Calculated properties

## Au5Sn (space group R32), Nb substituting for Au (next to 10 Au and 2 Sn), 1 in 20
vdW-DF-cx results
N(E) within ~0.4 eV of EF: 0.378 states/eV per atom

## La2Ni3AlGe4 (space group P-4m2), Ga_Ge (site 1 of 3), 12.5% Ga doping
PBEsol results
N(E) within ~0.4 eV of EF: 0.430 states/eV per atom

## Zr6RhSn (space group Pm-3)
HISS results
N(E) within ~0.4 eV of EF: 0.788 states/eV per atom

## Ag3AsSe4 (space group P-43m), S_Se, sublattice concentration 1/16
PBEsol results
N(E) within ~0.4 eV of EF: 0.476 states/eV per atom